When the reaction Si-H* + SiHCl3 → Si-SiHCl2* + HCl on Si(110), with one H on each top Si atom (1.25 nm² cell, gas at 10 Pa) is calculated with transition-state theory on r2SCAN+rVV10 (remark: this method missed its lab check on sticking probabilities; with estimated vibrations), the log10 of the site-normalized net reaction rate in s⁻¹ at 150 °C, with competing channels neglected is -27.1, the log10 of the site-normalized net reaction rate in s⁻¹ at 250 °C, with competing channels neglected is -21.9, the log10 of the site-normalized net reaction rate in s⁻¹ at 350 °C, with competing channels neglected is -18.4 and the log10 of the site-normalized net reaction rate in s⁻¹ at 450 °C, with competing channels neglected is -15.8. We ran B2GP-PLYP-D3(BJ)//ωB97X-D3(BJ) on the gas-phase dissociative electron attachment e⁻ + CoCp(CO)2 → Co(CO)2⁻ + Cp (remark: not checked against measurements; the double hybrid and the other functionals disagree; a ground state's spin is unsure) and found that its thermochemical threshold at 0 K is 4.29 eV. When a shorted capacitor of wurtzite AlN (0001) between Al(110) electrodes (8 cation planes thick, fcc Al strained to fit the film, abrupt single-domain model, at the interface that the polarization points toward) is calculated with r2SCAN+rVV10 (remark: not checked against measurements), the distance between the film's outermost cation plane and the first electrode plane is 2.50 Å, the Δz_buckling (first electrode layer) is 0.12 Å, the total Bader charge in the interface-side half of the electrode slab is -3.56 e/nm², the ⟨q_Bader⟩ of the film's outermost N atoms is -2.41 e and the maximum height of the film's N atoms above its outermost cation plane is -0.59 Å. We ran PBEsol on anatase SnO2 (stress-free, space group I41/amd, the ideal anatase cell's axes a ≤ b) (remark: the same calculation in r2SCAN+rVV10 missed its lab check) and found that its frequency of the soft mode polarized along a is 242 cm^-1, its soft TO mode frequency for E ∥ b is 242 cm^-1, its soft-mode frequency ω_s in the c direction is 435 cm^-1, its fraction of the a-axis ionic permittivity due to the soft mode is 0.60, its relative weight of the soft mode in the phonon part of the permittivity (E ∥ b) is 0.60 and its relative contribution of the soft mode to the lattice dielectric constant along c is 1. We ran r2SCAN+rVV10//rev-vdW-DF2 on the Al(N(CH3)2)(C2H5) adsorbate on a γ-TiAl(110) slab with a terminating Al layer (remark: the same calculation in rev-vdW-DF2 missed its lab check; the slab's lower magnetic state isn't used) and found that its formation energy ΔE_f with respect to solid aluminum and gaseous CH4, NH3 and H2 is 1.41 eV. When the gas-phase dissociative electron attachment e⁻ + SnH2(CF3) → SnH(CF3) + H⁻ is calculated with CCSD(T)//ωB97X-D3(BJ) (remark: not checked against measurements), the thermochemical threshold at 0 K is 1.14 eV. We ran PBEsol ΔSCF on r2SCAN geometries on the Si_Ga–O_i pair in β-Ga2O3 (charge +1, on the Ga site with 4 O at 1.84 to 1.87 Å and the O site with 3 Ga at 1.84 to 1.94 Å, atom: O with 1 O at 1.44 Å and 1 Si at 1.65 Å, part of the defect) (remark: such values missed their lab check) and found that its O 1s core-level binding energy shift relative to the average over O sites in the perfect crystal is 2.36 eV. When Na solute in nickel silicide NiSi (space group Pnma, orthorhombic) (rich limits set by the pure elements or spontaneous vacancies, ignoring other compounds) is calculated with optB86b-vdW on r2SCAN geometries (remark: not checked against measurements), the activation energy for interstitial diffusion at equilibrium under Ni-rich conditions, referenced to the most stable site is 4.83 eV and the activation energy for interstitial diffusion at equilibrium under Si-rich conditions, referenced to the most stable site is 3.85 eV.